Simulation summary

compound; system; theory; result
TiN(100) [Fm-3m] on a LaCuO2(01-12) [R-3m] substrate; -; r²SCAN+rVV10; "closest atomic contact across the interface 2.05 Å; interface dipole potential step ΔV 0.620 eV"
HfSiO4(101) [I41/amd] covered by Ca3V2O8(11-2) [C2/m]; -; r²SCAN+rVV10 with HSE06 band edges; "valence band discontinuity ΔE_v (positive if higher in Ca3V2O8) 0.455 eV; conduction band discontinuity ΔE_c (positive if higher in Ca3V2O8) -1.83 eV"
InAs(110) contacted by NbB2; -; r2SCAN; interfacial energy per unit area (γ_int) 1.47 J m⁻²
chalcopyrite ZGP; gap: HSE06, wavelength: 589, thickness: 500; r2SCAN; calculated Kane energy at the minimum direct band gap 0.00 eV